Calculated properties

Q: What does r²SCAN+D3(BJ) give for ThBaBr<sub>6</sub> (Pmma)?
A: The a-axis lattice constant is 9.453 Å, the lattice parameter b is 4.547 Å and the length of lattice vector c is 11.65 Å.

Q: What does GGA-PBE give for PdNiGe2 (P21/m)?
A: The a-axis lattice constant is 5.609 Å, the lattice parameter b is 3.552 Å, the length of lattice vector c is 6.103 Å, the volumetric mass density is 8.477 g/cm3, the avg. NN distance r<sub>NN</sub> is 2.421 Å and the lattice angle β of the conventional cell is 90.27 °.

Q: What does GGA-PBE give for the Co<sub>Cu</sub> defect in CuRbTe (P4/nmm) (+1% biaxial strain in the (001) plane, 1/8 doping)?
A: The a-axis lattice constant is 4.769 Å, the length of lattice vector c is 8.064 Å, the average bond length at the dopant site (4 nearest neighbors) is 2.721 Å and the lattice volume change on a per-atom basis is -0.057 %.

Task: estimate the PBE+D3(BJ) result for In3GaTe2Se2 (P3m1).
Answer: a-axis lattice constant 4.122 Å and length of lattice vector c 16.62 Å

Task: estimate the PBE+D3(BJ) result for HfSn2SSe5 (Cm).
Answer: a-axis lattice constant 13.90 Å, lattice parameter b 3.766 Å, length of lattice vector c 8.786 Å, volumetric mass density 6.258 g/cm3, avg. NN distance r<sub>NN</sub> 2.657 Å and lattice angle β of the conventional cell 103.5 °

Q: What does GGA-PBE give for In<sub>2</sub>Na (P6/mmm)?
A: The a-axis lattice constant is 5.181 Å, the length of lattice vector c is 3.510 Å, the volumetric mass density is 5.141 g/cm3, the avg. NN distance r<sub>NN</sub> is 3.150 Å and the shortest interatomic distance is 2.991 Å.

Q: What does GGA-PBE give for the Fe<sub>Al</sub> defect in AlCo<sub>2</sub>Si<sub>2</sub> (P-3m1) (1 in every 6 substituted)?
A: The a-axis lattice constant is 3.923 Å, the length of lattice vector c is 4.631 Å, the average bond length at the dopant site (6 nearest neighbors) is 2.367 Å and the lattice volume change on a per-atom basis is -0.231 %.

Q: What does GGA-PBE give for FeBi<sub>2</sub>ScO<sub>6</sub> (R3)?
A: The a-axis lattice constant is 5.712 Å and the length of lattice vector c is 14.41 Å.

Q: What does r²SCAN give for InGa2Al3N6 (Cm)?
A: The a-axis lattice constant is 11.79 Å, the lattice parameter b is 3.194 Å and the length of lattice vector c is 7.596 Å.

Task: estimate the r²SCAN result for the Zn<sub>Pd</sub> defect in Pd<sub>3</sub>La<sub>3</sub>As<sub>4</sub> (I-43d) (doped with 8.33% zinc).
Answer: a-axis lattice constant 9.642 Å, average bond length at the dopant site (8 nearest neighbors) 2.804 Å and lattice volume change on a per-atom basis 0.092 %

Task: estimate the PBE+D3(BJ) result for elemental selenium (Se) (P3<sub>1</sub>21).
Answer: a-axis lattice constant 4.063 Å and length of lattice vector c 5.135 Å
When Se (P3121) is measured, a = 4.364, c = 4.959 Å (trigonal (A8)).

Q: What does GGA-PBE give for S substituting for N (site 6 of 6) in Hf3ZrTi2N6 (Pm) (1 in 12)?
A: The a-axis lattice constant is 5.541 Å, the lattice parameter b is 3.206 Å, the length of lattice vector c is 7.835 Å, the average bond length at the dopant site (6 nearest neighbors) is 2.438 Å and the lattice volume change on a per-atom basis is 4.230 %.